Calculated properties

When monoclinic C$_8$H$_{16}$MnN$_8$O$_6$ (#14) is calculated with HSE06, the calculated band gap is 4.04 eV.